{"compound": "Pm30SnN30S", "space_group": "R-3", "method": "HSEsol", "remark": "4f levels left out", "calculated E_gap [eV]": 0.00}
{"compound": "Sc7In2B10Bi", "space_group": "P3m1", "method": "r2SCAN", "magnetization M [μB/atom]": 0.00}
{"compound": "Gd2MgZrO6", "space_group": "R3", "method": "HSE06", "mean atomic volume [A^3/atom]": 13.0}
{"compound": "TaNi2Pt", "space_group": "Pmn21", "method": "r2SCAN", "magnetization M [μB/atom]": 0.00}
{"compound": "CsPdSe", "space_group": "C2/m", "method": "r2SCAN", "crystal density [g cm⁻³]": 5.45, "signed distance to the hull of all other phases (positive above) [meV per atom]": 32, "atomization energy per atom [eV/atom]": 3.29, "Fermi-level density of states [per eV per atom]": 0.24}
{"compound": "ZnGeI4", "space_group": "Cmcm", "method": "r2SCAN", "formation energy from the elements [eV/atom]": -0.45}
{"compound": "BaAl2Si2O8", "space_group": "P-3", "method": "r2SCAN", "electronic dielectric permittivity εel (r2SCAN meta-GGA)": 2.49}
{"compound": "Ti6Al2N", "space_group": "I4/mmm", "system": "neutral N vacancy", "method": "r2SCAN", "change in net magnetic moment per vacancy [Bohr magnetons]": 1.64}